{"formula": "InSb", "sg": "P4/mmm, no. 123", "experiment": "InSb (cubic, F-43m): density 5.78 g/cm³", "xc": "GGA-PBE", "ρ_calc [g/cm^3]": 7.068, "mean NN distance [Å]": 3.333, "average nearest-neighbor distance around In (CN = 10) [Å]": 3.334, "average nearest-neighbor distance around Sb (CN = 10) [Å]": 3.334}
{"formula": "Ca2Cl3Br", "sg": "P-6m2", "case": "(11-20) surface, 7.1 Å film", "xc": "GGA-PBEsol", "calculated energy gap [eV]": 4.22}